Simulation summary

1. Co3RuMo2 (R-3m, No. 166): r²SCAN theoretical band gap 0.00 eV
2. Sc6TeSe4 (C2/m), on the lattice of Sc6TeS4: GGA-PBEsol theoretical band gap 0.00 eV